Simulation summary

Compound, Symmetry, System, Functional, Remark, Result, expt.
Rh, "Fm-3m, No. 225", "pulled along [100] under a steady isostatic pressure of 4 GPa, otherwise free to deform, stress and strain zeroed after pressurization", DFT (r2SCAN), "run without spin, though a magnetic state lies lower at the highest stress; past the first instability in r2SCAN", strain enthalpy at 27.5% tensile strain 605.9 meV/atom; strain enthalpy at 30% tensile strain 679.3 meV/atom; strain enthalpy at 32.5% tensile strain 752.5 meV/atom; strain enthalpy at 35% tensile strain 824.9 meV/atom; strain enthalpy at 37.5% tensile strain 896.2 meV/atom, -
oxygen vacancy in amorphous In–Ga–O (In:Ga = 3:1), -, "O site with 2 In + 2 Ga neighbours, averaged over 4 sites", hybrid DFT (HSE06), a learned potential made the glass; not checked against measurements, "lowest single-step vacancy migration energy, charge state +2 0.38 eV", -
gaseous MoOF2⁻, -, "doublet, anion of: difluorooxomolybdenum", ωB97X-D3(BJ), -, harmonic vibrational frequency of mode 1 of 6 (ascending order) 156 cm^-1; harmonic vibrational frequency of mode 2 of 6 (ascending order) 181 cm^-1; harmonic vibrational frequency of mode 3 of 6 (ascending order) 201 cm^-1; harmonic vibrational frequency of mode 4 of 6 (ascending order) 555 cm^-1; harmonic vibrational frequency of mode 5 of 6 (ascending order) 570 cm^-1; harmonic vibrational frequency of mode 6 of 6 (ascending order) 1026 cm^-1, -
a-InGaZnO4 (cooling rate 270 K/ps), -, "O atom (bonded to 2 Ga and 1 Zn at 1.81 to 2.02 Å), defect-free quenched configuration #3", DFT (r2SCAN), such values missed their lab check; a learned potential made the glass, electric quadrupole coupling constant C_Q of the O-17 nucleus 5.35 MHz; electric field gradient asymmetry parameter 0.63, -
an O vacancy with added 2 H near the interface of amorphous SiO2 on amorphous InGaZnO4 (model 2), -, 1.3 Å into the amorphous InGaZnO4 from interface 2, DFT (r2SCAN), one site in one model; not checked against measurements, "binding energy against dissociation into 2 free H atoms (positive = bound), with charge 0 conserved 4.54 eV", -
amorphous Ga-Zn oxide (Ga:Zn = 2:1), -, "O atom (bonded to 1 Ga and 3 Zn; 2.96 Å from the defect) at an O vacancy (charge +2; the missing O was bonded to 1 Ga and 2 Zn; nearest metals Ga at 1.9 Å, Zn at 2.9 Å, Ga at 2.9 Å, Zn at 3.0 Å and Zn at 3.1 Å)", HSE06 on r2SCAN geometries, such values missed their lab check; a learned potential made the glass, electric quadrupole coupling constant C_Q of the O-17 nucleus 4.78 MHz, -
CdS, "F-43m, No. 216", "slip by 1/2[1-10] on the (111) plane, glide-set slip", DFT (r2SCAN), not checked against measurements, "unstable SFE with out-of-plane relaxation only 2148 mJ/m²; u_max/u_slip on the γ-line, with relaxation only perpendicular to the slip plane 0.5; maximum restoring stress, relaxation along the plane normal only 18.83 GPa", -
Si3W5, "I4/mcm, No. 140", silicon vacancy (VSi), DFT (r2SCAN), this method missed its lab check on diffusion in compounds, "Em along c 1.24 eV; defect formation energy plus migration barrier along the c axis, stoichiometric crystal at 300 °C 1.99 eV", -
HfAl, Cmcm, 0.2 at.% excess Hf, r2SCAN + transition-state theory with r2SCAN vibrations, this method missed its lab check on diffusion in compounds; a lower path may exist, "Arrhenius activation energy of the a-axis mass-transport diffusion coefficient of complete formula units (not a tracer coefficient) at 300 °C 3.39 eV; lg(D∥a/(cm²/s)) for net, non-tracer transport of complete formula units, T = 100 °C -48.2; lg(D∥a/(cm²/s)) for net, non-tracer transport of complete formula units, T = 300 °C -32.2; lg(D∥a/(cm²/s)) for net, non-tracer transport of complete formula units, T = 400 °C -27.8; pre-exponential factor of the net-transport (non-tracer) diffusion coefficient of whole formula units along the a axis 0.004 cm²/s; activation volume for net-transport (non-tracer) diffusion of whole formula units along the a axis 0.72 atomic volumes", -
otherwise H-covered Si(001)-2×1, -, "reaction CH3* + H* → CH4(g) (recombinative desorption) at the two atoms of one dimer (Ge-CH3 and Ge-H), 2.36 nm² cell", r2SCAN+rVV10, this method missed its lab check on barriers, activation energy barrier (Ea) 2.47 eV; reverse barrier from the adsorbed products 1.47 eV, -
Nb5P4Pd4, "I4/m, No. 87", after r2SCAN structural relaxation, DFT-PBEsol, -, average Fermi velocity 3.07 ×10⁵ m/s, -
Janus WSSe homobilayer with atomic sequence Se-W-S-S-W-Se and stacking sequence AbA BcB from bottom to top, -, "site letters run upward through the stack, cations lowercase and anions uppercase", optB86b-vdW, not checked against measurements, VBM relative to the vacuum level above -4.749 eV; conduction band minimum relative to the top vacuum level -3.621 eV, -
a free-standing (-201) film of 6 cation layers cut from β (C2/m) Ga2O3, -, "indexed on a 12.2 × 3.0 × 5.8 Å cell, in-plane lattice relaxed, with areas as cut, bare", one-shot HSE06 on r2SCAN+rVV10 orbitals and geometries, not checked against measurements; the k-mesh can miss a band edge, E_vac − E_VBM averaged over both surfaces 8.83 eV; Eea averaged over the two sides 4.79 eV; theoretical electronic band gap (counting any surface states) 4.0 eV, -
"amorphous mixed oxide of indium, gallium and zinc in the atomic proportions 2:1:2", -, "O atom (neighbours Zn at 1.95 Å (which has 3 O), Zn at 1.99 Å (4 O), In at 2.07 Å (4 O); 2.84 Å from the defect) at an O vacancy holding one H (charge +1; as H on metal; the missing O was bonded to 1 In, 1 Ga and 2 Zn; nearest metals Zn at 2.0 Å, Zn at 2.0 Å, Ga at 2.2 Å, In at 2.9 Å and Zn at 3.1 Å)", HSE06 ΔSCF on r2SCAN geometries, "not checked against measurements; a learned potential made the glass; includes a lasting rearrangement of the glass; without the cell's charged background, about 0.2 eV higher per unit of positive charge", O 1s core-level binding energy shift relative to the O average in the defect-free film 0.34 eV, -
clean CoSi2(111) with the surface stacking sequence Si/Co/Si, -, "Hf atom (bonded to 4 Cl, and to Co and 2 Si of the surface) of intact adsorbed HfCl4, surface coverage 0.91 nm⁻²", RPBE ΔSCF on r2SCAN+rVV10 geometries, "its lab check passed, but had no case like this; its calibration, in a metal, may not carry over; at best metastable, as a reacted form is lower; less sure for a transition metal in a compound", "Hf 4f7/2 BE (vs. EF, one-point calibration to experiment) 15.89 eV", -
AlAs, F-43m, "Zn on Al's site at the intrinsic stacking fault on (111), charge -1", DFT (r2SCAN), not checked against measurements, "dopant segregation energy at the site closest to the fault plane, taken from the side of the polar fault with the lower dopant energy, negative values meaning segregation is favored 0.032 eV; dopant segregation energy at the most favorable site near the fault, taken from the side of the polar fault with the lower dopant energy, negative values meaning segregation is favored 0.003 eV", -
amorphous HfO2 with 6.7 F per nm², -, "(dimethylamino)trimethylsilane adsorbed, 1.19 nm² cell, gas at 10 Pa", transition-state theory on ωB97M-V//r2SCAN+rVV10, not checked against measurements; one patch of a glass that a learned potential made; the slab has a lower form, "log10(θ) at adsorption-desorption equilibrium for the intact molecule, 250 °C, reactions ignored -0.5", -
single Li impurity atom in glassy SiOₓ with x = 1.75, -, EF = Eg/2 above the VBM, PBEsol on r2SCAN geometries, not checked against measurements; the glass is a bond-switching model, charge state with the lowest formation energy 1 e, -
clean Ge(001) 2×1, -, "reaction C (second layer) + Ge (top layer) → C (top layer) + Ge (second layer) (direct exchange between the top two layers; the two bonded atoms swap places directly, with no adatom or vacancy to help), cell cross-section 2.56 nm² parallel to the surface", transition-state theory on HSE06-D3(BJ)//r2SCAN+rVV10, not checked against measurements, lg(k/s⁻¹) at 300 °C -4.8; lg(k/s⁻¹) at 400 °C -2.1; lg(k/s⁻¹) at 500 °C -0.1, -
SiFI2 adsorbed on Si-terminated MnP-type RhSi(011) (axes b < a < c), -, -, rev-vdW-DF2, "some starts fell apart, so it may be short-lived", "net Bader charge of the adsorbate -0.04 e; adsorbate-induced work function change, one adsorbate per 1.58 nm² 0.03 eV; highest harmonic vibrational frequency of the adsorbate 813 cm^-1", -
NH on S's site in free-standing monolayer 1T-SnS2, -, -, rev-vdW-DF2, -, favoured charge state q for EF in the middle of the gap 0.00 e, -
amorphous SiO2 with 4.1 OH per nm², -, "reaction O-[C3H9Si]* + Ru(acac)2(CO)2 → O-Ru(acac)(CO)2* + [C3H9Si]acac (Ru(acac)2(CO)2 = bis(acetylacetonato)dicarbonylruthenium) at a full inhibitor layer of (dimethylamino)trimethylsilane (bound by SiMe3(NMe2) + H* → SiC3H9* + C2H7N; 2.8 per nm²), less one molecule per cell,, 1.45 nm² cell", HSE06-D3(BJ)//r2SCAN+rVV10, not checked against measurements; a higher saddle may lie on the way; one patch of a glass that a learned potential made; the slab has a lower form, transition-state energy relative to the separated reactants 2.45 eV, -
"AB-type thermal ALD process for Ir on Ir(111) (A = Ir(butadiene)Cp, B = H2O)", -, "doses: 10 Pa for 2 s then 100 Pa for 10 s, with 5 s purges", a mean-field microkinetic model on rev-vdW-DF2 (worse than guessing on published processes), "this model missed its lab check; the model has no sink for the precursor's carbon, so any that stays limits growth; rests on which adsorbates are assumed to crowd each other; the precursor may go on decomposing, so the real window may end far lower; the film may be impure", low-temperature edge of the ALD window for temperatures scanned from 50 to 400 °C 400 °C, -
the 180° domain wall on (11-20) in R3c LiNbO3, -, "the Y wall, at +2% biaxial strain across the polar axis", LDA on r2SCAN+rVV10 geometries, not checked against measurements, wall energy 105.3 mJ/m²; domain-wall sideways-motion barrier per unit area (entire wall advancing one step) 34.6 mJ/m², -
"O–Mn pair (neutral atoms, isolated)", -, "lowest-energy state found, with respect to the isolated atoms", scalar-relativistic MP2, not checked against measurements, E_int at R = 0.125 Å 9826.6 eV; E_int at R = 0.15 Å 7142.2 eV; E_int at R = 0.2 Å 4077.1 eV; E_int at R = 0.25 Å 2518.1 eV; E_int at R = 0.3 Å 1664.4 eV; E_int at R = 0.35 Å 1160.7 eV, -
the aqueous half-reaction [Mn(OH)3(H2O)3] + e⁻ ⇌ [Mn(OH)3(H2O)2]⁻ + H2O, -, -, PBE0-D3(BJ)/SMD//B3LYP-D4 with 12 explicit outer waters, the method's mean absolute error on like measurements is 0.19 V, standard reduction potential vs. SHE 0.21 V, -
surface reaction MoI2* + H* ⟶ MoI* + HI* on the Mo(321) slab, -, -, harmonic transition-state theory on RPBE//rev-vdW-DF2, "no saddle, and the path may rise further", "common logarithm of the rate constant of the forward reaction in s⁻¹ per site, at 200 °C and unit coverages -12.6; common logarithm of the rate constant of the forward reaction in s⁻¹ per site, at 300 °C and unit coverages -8.0; common logarithm of the rate constant of the forward reaction in s⁻¹ per site, at 400 °C and unit coverages -4.7", -
clean Cr2O3(01-12) surface, -, "top Cr atom (originally bonded to 5 O) carrying 2 acac (the surface has 2 H on its O atoms), simulation cell with a 1.32 nm² cross-section parallel to the surface", r2SCAN+rVV10, a state may be metastable; crowded by its periodic images, Bader net atomic charge (NAC) of Cr 1.89 e; sum of the Bader charges of the ligands -1.27 e; outward relaxation of the Cr atom 1.26 Å; minimum bond length of the Cr atom to the surface 1.95 Å; number of surface atoms still bonded to the Cr atom 3, -
ion-pair production in the gas phase (e + WSCl → WCl⁺ + S⁻ + e), -, -, PBE0-D3(BJ)//ωB97X-D3(BJ), not checked against measurements, thermochemical threshold at 0 K 11.38 eV, -
θ-Al2Cu, -, -, RPBE, -, lattice parameter a 6.1073 Å; c 4.9126 Å, "a = 6.052, c = 4.87 Å (tetragonal)"
an N vacancy near the interface of Si3N4 on Si(001), -, "0.1 Å into the Si from interface 1, at a site bonded to 3 Si", hybrid DFT (HSE06), one site in one model; this method missed its lab check, "unrelaxed charge transition level (+1 → 0, initial-state geometry) with respect to the valence band top of Si 0.68 eV; reorganization energy in the final charge state, q = +1 → 0 0.32 eV; unrelaxed charge transition level (0 → +1, initial-state geometry) with respect to the valence band top of Si 0.00 eV; reorganization energy in the final charge state, q = 0 → +1 0.36 eV; mass-weighted atomic displacement on charge capture or emission, ΔQ (+1/0) 2.3 amu^½ Å", -
gas-phase dissociative electron attachment e⁻ + SeCl(NHMe) → SeCl + NHMe⁻, -, -, CCSD(T)//ωB97X-D3(BJ), not checked against measurements, thermochemical threshold at 0 K 2.08 eV, -